DFT results

Formula & Space group & Theory & Spin splitting at the bottom of the conduction band with the HSE06 hybrid functional [meV] & Coefficient of the k-linear term in the conduction-band-edge spin splitting calculated with HSE06 [eV Å] & HSE06 Rashba fraction of the CBM spin texture [%] & Fraction of the CBM spin texture along a single axis (HSE06) [%] & HSE06-calculated overall uniaxial share of spin polarisation at the conduction band edge [%] & HSE06 VBM valley splitting [meV] \\
\hline
ordered Cs$_{1.5}$Rb$_{0.5}$PbSn & C2, #5 & HSE06 with spin-orbit coupling & 0.000 & 0.14 & 22 & 88 & 88 & 0.000 \\